Within vdW-DF-cx, Se substituting for As (next to 2 Al and 2 B) in AlBAs2 (P-4m2) (1 in 16) (remark: doubtful: it includes the strain energy of another functional's geometry) is found to have a substitution energy of 0.57 eV.